Computed values

[hybrid DFT (HSE06)] ZB GaAs, arsenic on the gallium site neighboring a substitutional beryllium impurity at the gallium site, charge 0, spin 1/2, about Cs symmetry, nucleus: As with 4 As at 2.52 to 2.58 Å, part of the defect, 2.58 Å from the atom with the most spin: quadrupole coupling eQVzz/h of ⁷⁵As = -19.4 MHz, field-gradient asymmetry η = 0.04, net spin on the atom (in its Voronoi cell) = 0.043 electrons, net s spin on the atom (in its PAW sphere) = 0.112 electrons, net p spin on the atom (in its PAW sphere) = -0.040 electrons, net d spin on the atom (in its PAW sphere) = 0.001 electrons